- Ba2ZnO3 (space group Immm), -1% uniaxial strain along [100]: HSE06 longest distance from Ba to its first shell of neighbours 2.825 Å, mean transverse strain 0.231 %
- MgBeSnPbAs4 (space group C2, monoclinic), I-4-type ordering: HSE06 calculated band gap 0.9 eV